Calculated properties

M06 gives B2ClBr5 in Pm (pressurized to 8 GPa) a theoretical band gap Eg of 4.93 eV.
LC-ωPBE gives Li2SiSeS2 in Cc a theoretical band gap Eg of 9.05 eV.